DFT results

[rev-vdW-DF2//r2SCAN+rVV10] hydrogen-terminated Si(001)-2×1 surface, in-plane strain +1.5% (positive = tensile), reaction PH3(g) + H* → PH2* + H2(g) (exchange with a surface group; the two bonds swap partners) at a surface Si atom, slab model with a 2.44 nm² lateral cell (remark: not checked against measurements): adsorption energy prior to reaction, negative for binding = -0.23 eV, reaction energy after desorption of the gaseous product, relative to the separated reactants = -0.30 eV, energy of the adsorbed products relative to the separated reactants, before desorption = -0.35 eV, desorption energy of the gaseous product = 0.04 eV